Calculated properties

At the DFT (PBE) level, In substituting for Cd (next to 6 Se) in Cd4Se3S (Pm-3m) (12.5% In) (remark: doubtful) shows a density of states N(E) averaged over approximately E_F ± 0.4 eV of 0.098 states/eV per atom.
According to revPBE, the neutral Va(S) defect (next to 4 Sc and 1 V) in ScVSi2S2 (P4mm) (24 atoms per supercell) has a density of states N(E) averaged over approximately E_F ± 0.4 eV of 0.506 states/eV per atom, a DOS spin polarization near E_F of 22.06 %, a total spin moment per cell of 2.2 μ_B and a largest local spin magnetic moment μ_spin of 1.139 μ_B.
According to DFT (PBEsol), Hf4TiC2N3 (Cm) has a density of states N(E) averaged over approximately E_F ± 0.4 eV of 0.251 states/eV per atom.
At the vdW-DF2 level, CoNi3Si8 (Pm-3m) shows a density of states N(E) averaged over approximately E_F ± 0.4 eV of 0.212 states/eV per atom.
At the DFT (PBE) level, the B(N) defect in rock salt ZrN (dopant: B, 12.5%) (remark: doubtful) shows a density of states N(E) averaged over approximately E_F ± 0.4 eV of 0.300 states/eV per atom.
At the DFT (PBE) level, Br substituting for Te (next to 2 Na and 4 Sc) in NaLiSc2Te4 (P4/mmm) (25% Br) (remark: doubtful) shows a density of states N(E) averaged over approximately E_F ± 0.4 eV of 0.353 states/eV per atom.
At the GFN1-xTB (tight binding) level, S substituting for C in Si2CGe (P3m1) (1 in 9) shows a density of states N(E) averaged over approximately E_F ± 0.4 eV of 0.234 states/eV per atom.
According to LAK, ordered Hf0.4Zr0.4Ti0.2N (Immm) has a density of states N(E) averaged over approximately E_F ± 0.4 eV of 0.333 states/eV per atom.
At the r2SCAN meta-GGA level, the neutral Va(Ta) defect in bcc Ta (32 atoms per supercell) shows a density of states N(E) averaged over approximately E_F ± 0.4 eV of 1.166 states/eV per atom.
At the DFT (PBE) level, Ga5N3As2 (Cm) shows a density of states N(E) averaged over approximately E_F ± 0.4 eV of 0.104 states/eV per atom.
According to DFT-LDA, the Bi(Te) defect (site 4 of 8) in ordered W0.5Mo0.5Te2 (Pm) (1 of 16 replaced) (remark: doubtful: the k-mesh, or the interpolation on it, may be too coarse) has a density of states N(E) averaged over approximately E_F ± 0.4 eV of 0.359 states/eV per atom.
At the MS2 level, the Ge(Si) defect (site 1 of 2) in ordered Co2Hf0.5Zr0.5Si2 (Cmmm) (dopant: Ge, 25%) shows a density of states N(E) averaged over approximately E_F ± 0.4 eV of 0.460 states/eV per atom.
At the r2SCAN meta-GGA level, the Ta(V) defect in VRu2Fe (Fm-3m) (dopant: Ta, 12.5%) shows a density of states N(E) averaged over approximately E_F ± 0.4 eV of 0.516 states/eV per atom, a DOS spin polarization near E_F of -18.16 %, a total spin moment per cell of 37.33 μ_B and a largest local spin magnetic moment μ_spin of 3.313 μ_B.
At the DFT (PBEsol) level, a neutral C interstitial in TaC (P63mc) (32-atom cell) shows a density of states N(E) averaged over approximately E_F ± 0.4 eV of 0.344 states/eV per atom.
At the DFT (PBE) level, the Pt(Co) defect in CoCuSi2 (Pmc21) (dopant: Pt, 25%) shows a density of states N(E) averaged over approximately E_F ± 0.4 eV of 0.323 states/eV per atom.
According to r2SCAN meta-GGA, the neutral W(Ti) defect in TiW7 (P2/m) (32 atoms per supercell) has a density of states N(E) averaged over approximately E_F ± 0.4 eV of 0.415 states/eV per atom.